DFT results

the intermediate in the aqueous oxidation of the Si-As bond of SiF3-AsH2 (a cluster model of arsenic-doped silicon) by peracetic acid, 3 further explicit waters, etchant at 1 mol/L, multistep oxidation; at this point: adduct by ωB97M-V/SMD//B3LYP-D4 => Si(central)–As(leaving) Wiberg index 0.88, charge of the central Si in Knizia's intrinsic atomic orbital scheme 1.71 e, IAO charge on the leaving As -0.14 e, Wiberg bond order of the new Si–O bond 0.49